Computed values

Task: estimate the N12 result for KNa₄CuO₂Se (space group P4/mmm) (ε = +3% along [001], all other strain components zero).
Answer: lowest optical phonon frequency at Γ (imaginary shown as negative) -124.3 cm⁻¹, ε_∞ (isotropic average) 3.508 and long-wavelength index of refraction (isotropic average) 1.873

Task: estimate the PBEsol result for MgMoSe4 (space group P2/c).
Answer: lowest optical phonon frequency at Γ (imaginary shown as negative) 19.95 cm⁻¹